First-principles data

formula; space group; functional; formation enthalpy [eV per atom]
GaSc2N3; Immm; WC; -1.6